[GGA-PBEsol] yttrium orthoscandate (space group I4/mcm, #140): energy of formation = -3.5 eV per atom
[GGA-PBEsol] CoNiAl2 (space group Cmcm, #63), biaxially strained by +2% in the (001) plane: density of states within about 0.2 eV of the Fermi level = 0.747 states/eV per atom, largest spin moment on one atom = 0.003 μB
[GGA-PBEsol] AlGaP2 (space group P-4m2, #115): volume = 20 Å³ per atom
[r²SCAN] Cu3Al (space group Pmmn, #59), biaxially strained by -2% in the (001) plane: longest distance from Al to its first shell of neighbours = 2.612 Å, strain normal to the (001) plane = 1.899 %
[GGA-PBEsol] Al3P2As (space group P3m1, #156): shear modulus (Hill average) = 43.63 GPa, Young's modulus (Hill average) = 111.1 GPa, elastic constant C11 = 148.7 GPa, elastic constant C12 = 52.96 GPa, elastic constant C13 = 43.65 GPa
[GGA-PBEsol] InGa2SbAs2 (space group P3m1) (remark: doubtful): elastic constant C44 = 27.78 GPa, Poisson's ratio (Hill average) = 0.272, Vickers hardness (empirical estimate) = 4.642 GPa, longitudinal speed of sound in a polycrystal = 4.232 km/s, transverse speed of sound in a polycrystal = 2.367 km/s, elastic Debye temperature = 263.1 K
[GGA-PBEsol] LiSbZr2O6 (space group C2/m) (remark: doubtful): hole mass (harmonic mean over directions) = 2.545 m_e
[GGA-PBE] Li3AlAs2Mo2O14 (space group P-1, #2): calculated smallest direct gap = 2.826 eV
[PET-OMat-S (machine-learned potential)] PdNiSi2 (space group Pmm2) (remark: doubtful): lowest optical phonon at the zone centre (negative if imaginary) = 67.85 cm⁻¹
[GGA-PBEsol] Ta3CN2 (space group Amm2), +1.6% uniaxial strain along [100]: energy relative to the unstrained cell = 5.537 meV/atom, uniaxial stress, positive in tension = 9.741 GPa
[GGA-PBEsol] indium(II) selenide, free-standing 2D crystal: electron affinity = 4.4 eV
[GGA-PBEsol] InGaAlSb3 (space group P3m1, #156) (remark: doubtful): elastic constant C44 = 22.76 GPa, Poisson's ratio (Hill average) = 0.289, Vickers hardness (empirical estimate) = 3.607 GPa, longitudinal speed of sound in a polycrystal = 3.942 km/s, transverse speed of sound in a polycrystal = 2.147 km/s, elastic Debye temperature = 227.4 K
[AM05] Si5GeN8 (space group Pm, #6), biaxially strained by -2.4% in the (100) plane: hole mass (harmonic mean over directions) = 1.169 m_e
[GGA-PBEsol] Pr2MnN2Cl2 (space group I4/mmm, #139): net moment = 1.0 μB per atom
[MACE-MPA-0 (machine-learned potential)] Ba2PbSnO6 (space group P4/mmm, #123): lowest optical phonon at the zone centre (negative if imaginary) = -69.35 cm⁻¹
[GGA-PBEsol] LaBiO3 (space group R3c), +2% uniaxial strain along [0001]: volume = 17 Å³ per atom